crystal, space group, system, functional, remark, result
"a-C:H (36 at.% H, C₉₆H₅₄)", -, "reaction C=C + H2O → C(OH)-CH of one molecule with one C=C bond, at one 1.34 Å bond picked as typical, with the attacked C bonded to 1 H and 2 C, and the double bond's other C to 3 C at angles of 117° and 126° to the bond", r2SCAN+rVV10, this method missed its lab check on reaction energies; the glass is a bond-switching model, "reaction energy (from the free gas and the empty glass, negative if favourable) 0.85 eV"
gas-phase dissociative ionization e⁻ + HfCl(OMe) → HfCl⁺ + OCH3 + 2 e⁻, -, -, CCSD(T)//ωB97X-D3(BJ), not checked against measurements; the spin-orbit correction may lower a closed shell slightly too much, thermochemical threshold energy at 0 K 12.53 eV
"zinc-blende SiC (3C, F-43m) containing 7.6×10²⁰ In atoms/cm³ in place of 1.56% of the Si atoms", -, "without spin-orbit coupling, periodic arrangement of neutral dopant atoms, undoped bulk r2SCAN cell dimensions", DFT-r2SCAN, not checked against measurements; its carriers are neither clearly free nor bound; the valence band edge is ill-defined, shift on doping of the lowest level into which the valence band edge splits (minority spin) -0.169 eV; spectral weight of the lowest level into which the valence band edge splits (minority spin) 53 %; shift on doping of the second-lowest level into which the valence band edge splits (minority spin) 0.253 eV; spectral weight of the second-lowest level into which the valence band edge splits (minority spin) 44 %
CH3NH2 adsorbed on Mo/Si-terminated tetragonal MoSi2(110), -, -, rev-vdW-DF2, -, shortest bond from adsorbate N to surface Mo 2.33 Å; C-H bond length within the adsorbate 1.10 Å; C-N bond length within the adsorbate 1.48 Å; N-H bond length within the adsorbate 1.02 Å
a-In-Zn-O (cation ratio In:Zn = 1:3), -, "Zn atom (bonded to 4 O at 1.96 to 2.01 Å), melt-quench model no. 3, without defects", r2SCAN with semicore states, such values missed their lab check; a learned potential made the glass, quadrupole coupling C_Q of ⁶⁷Zn 9.3 MHz
dissociative electron attachment to gas-phase C₂F₅Cl yielding CF₃CFCl⁻ + F, -, parent molecule: chloropentafluoroethane, CCSD(T)//ωB97X-D3(BJ), not checked against measurements, thermochemical threshold energy at 0 K 2.88 eV
CCHCHC adsorbed on Ru(0001) precovered with 9.8 O per nm², -, 1.02 nm² cell, rev-vdW-DF2, -, net Bader charge on the adsorbate -0.57 e; work function change on adsorption -0.69 eV; highest harmonic wavenumber of the adsorbate 3092 cm-1
wurtzite CdSe, P63mc, interstitial Co, r2SCAN+rVV10, -, Bader charge of the Co atom (defect charge +2) 0.76 e; Bader charge of the Co atom (defect charge +1) 0.48 e
regular Hf-O bond near the interface of orthorhombic Hf0.5Zr0.5O2(100) on amorphous SiO2, -, "0.2 Å into the orthorhombic Hf0.5Zr0.5O2 from interface 1, total charge 0, reaction: among the atoms of Hf-O + H2O, a step that breaks Hf-O, O-Si and O-H and forms O-H", RPBE + transition-state theory with a kT/h prefactor, one path at one site in one model; a more direct path may be much lower; not checked against measurements, log10 of the zero-point-corrected forward rate per second (at 125 °C) 2.8; log10 of the zero-point-corrected forward rate per second (at 400 °C) 7.2; log10 of the zero-point-corrected reverse rate per second (at 125 °C) 4.3; log10 of the zero-point-corrected reverse rate per second (at 400 °C) 8.0
gas-phase reaction Al(CH3CH(CH2)CH3)2(Me-amd) → Al(CH3CH(CH2)CH2)(Me-amd) + CH3CH(CH3)CH3, -, "Me-amd: N,N'-dimethylacetamidinate", r2SCAN-D4//PBE0-D3(BJ), the same calculation in ωB97M-V missed its lab check on main-group barriers, activation enthalpy at 298 K (one step) 222.2 kJ/mol
Cu₂O(100) with 5.6 bridging OH/nm² (model of native copper oxide), -, "reaction O-H* + Hf(NMe2)4 → O-Hf(NMe2)3* + HNMe2 (Hf(NMe2)4 = tetrakis(dimethylamido)hafnium) at a full inhibitor layer of 3-hexyne (bound by hexyne + H* → C6H11*; 2.8 per nm²), less one molecule per cell,, 1.43 nm² supercell, gas pressure 10 Pa", transition-state theory on optB88-vdW//r2SCAN+rVV10, not checked against measurements; with estimated vibrations, Arrhenius activation energy of the reaction from the adsorbed state (250 °C) 0.59 eV; log10 of the rate constant of the reaction from the adsorbed state in s⁻¹ (250 °C) 2.9; log10 of the reverse rate constant in s⁻¹ (250 °C) 4.7; log10 of the reaction probability per collision (250 °C) -7.0
"amorphous WO₃ with an OH density of 4.1 nm⁻², as a model of native W oxide", -, "reaction C2H5O* + H* → EtOH at a full inhibitor layer of ethanol (bound by EtOH + OH* → C2H5O* + H2O; 3.4 per nm²), A = 1.46 nm² per cell", transition-state theory on HSE06-D3(BJ)//r2SCAN+rVV10, "r2SCAN+rVV10 missed its lab check on layers' densities and losses; may be too low, as electrons probably enter the slab's coarsely sampled conduction band; one patch of a glass that a learned potential made; the loss may only thin the layer", "log10 of the net rate per site in s⁻¹, ignoring competing reactions (150 °C) -4.6; log10 of the net rate per site in s⁻¹, ignoring competing reactions (250 °C) -0.2; log10 of the net rate per site in s⁻¹, ignoring competing reactions (350 °C) 2.8; log10 of the net rate per site in s⁻¹, ignoring competing reactions (450 °C) 4.9"
wurtzite Al0.67Sc0.33N with B on 16.7% of the cation sites, -, "(0001) film at +2% biaxial strain, one quasi-random Al24Sc16B8N48 cell", r2SCAN+rVV10, this method missed its lab check, optical permittivity perpendicular to c 5.30; optical permittivity along c 5.45
β-gallium oxide, -, "Pd interstitial migration, path: the lowest for long-range travel along one line, charge 0", DFT-PBEsol, not checked against measurements, lowest principal value of the saddle's elastic dipole less the ground state's orientation average (positive if it expands the crystal) -2.2 eV; middle principal value of the saddle's elastic dipole less the ground state's orientation average (positive if it expands the crystal) -2.0 eV; highest principal value of the saddle's elastic dipole less the ground state's orientation average (positive if it expands the crystal) 0.3 eV
Co(PF₃)₃* dissociation into Co(PF₃)₂* and PF₃* on the Co/Si-terminated CoSi(100) surface, -, -, harmonic transition-state theory on RPBE//rev-vdW-DF2, "a bond is so stretched that an adsorbate may be little more than its pieces; no saddle, as the path falls straight to the products", "log10 of the backward rate constant in s⁻¹ (300 °C, per site at unit coverages) -0.5"
2H-molybdenum disulfide, #194, point defect Be_Mo, DD-RSH-CAM, a further charge may be stable, highest stable charge 0.00 e
amorphous SiCN:H dielectric whose H atomic fraction is 21% (represented by Si₄₆N₃₂C₂₆H₂₈), -, "one CH4 molecule, bottleneck in one amorphous cell, ringed by 11 Si, 5 C and 6 N atoms, centred 1.82 Å from the closest atom of the unperturbed matrix, shortest contact d(H–H) = 1.73 Å", r2SCAN+rVV10, "not checked against measurements; the glass is a bond-switching model; for the intact gas, which may also react with the glass", "barrier to permeation (highest point of the easiest path through the glass, relative to the free gas) 0.99 eV; zero-point correction to the barrier to permeation 0.12 eV"
Si–Si bond oxidation by H₂O₂ in water at a SiH₂-Si edge site of the H-capped Si10 cage cluster modeling Si(100), -, multistep oxidation in 1 M etchant with 3 extra explicit solvent waters, PBE0-D3(BJ)/SMD//B3LYP-D4, this method missed its lab check; a lower path may exist, "Gibbs energy barrier at 25 °C (largest rise from the reactants or any minimum reached first) 125.1 kJ/mol; log10 of the Eyring rate per bond in s⁻¹ (25 °C, 1 mol/L of etchant) -9.1"
the gas-phase protolysis NbBr5 + HCOOH → Nb(HCOO)Br4 + HBr, -, -, ωB97X-D3(BJ), -, "activation entropy at 298 K and 1 bar (from separated reactants, singlet path) -154.1 J/(mol K); zero-point contribution to the activation enthalpy (from separated reactants, singlet path) -9.5 kJ/mol"
a-InGaZnO (In:Ga:Zn = 4:2:3), -, "Ga atom (bonded to 4 O at 1.84 to 1.96 Å), melt-quench model no. 5, without defects", DFT-r2SCAN, such values missed their lab check; a learned potential made the glass, quadrupole coupling C_Q of ⁷¹Ga 14.4 MHz; field-gradient asymmetry η 0.21
"Si dangling bond (Ge, O, Si back bonds) near the interface in HfO₂/SiO₂/Si₀.₅Ge₀.₅(001) strained to match Si", -, "0.7 Å into the Si0.5Ge0.5 from interface 1, the upper (001) face of Si0.5Ge0.5 against SiO2, total charge 0, reaction: Si• + H2O → Si-OH + H", LC-ωPBE, "one path at one site in one model; the molecule starts bonded to another atom; the released atom ends up bonded, not free; not checked against measurements", forward barrier 2.35 eV
the reaction Mo(CO)2* → Mo(CO)* + CO* on Mo(110), -, -, r2SCAN+rVV10//rev-vdW-DF2, this method puts whole depositions too far uphill, reaction energy (each species adsorbed separately) 0.55 eV
ordered Mg₀.₁₂₅Zn₀.₈₇₅Se, #216, "point defect Zr_Mg, ordered phase of the alloy", DD-RSH-CAM, -, emission width at 300 K (hole capture at charge +1) 0.32 eV
free pair of neutral beryllium and manganese atoms, -, "lowest-lying state found, rV(r)/(Z_1Z_2) in atomic units", scalar-relativistic r2SCAN, not checked against measurements, screening function (1.4 Å apart) 0.00318; screening function (1.5 Å apart) 0.00223; screening function (1.6 Å apart) 0.00152; screening function (1.8 Å apart) 0.000613; screening function (2 Å apart) -0.000273; screening function (2.2 Å apart) -0.000603